Simulation summary

Formula; Space group; Theory; Result
cadmium pyroborate (Cd₂B₂O₅); P1̄, No. 2; r2SCANh; E_form -2.07 eV/atom
AuLu₃Rb₂O₆; R3̄m, No. 166; HSE06; "theoretical minimum vertical gap between the valence and conduction bands 3.60 eV; crystallographic density Dx 8.46 g cm⁻³"
OsRe₃; Pm3̄m, No. 221; PBE; net magnetic moment μ 0.00 μB/atom
Ca₂BaF₆; Immm, No. 71; HSE06; theoretical E_gap 8.92 eV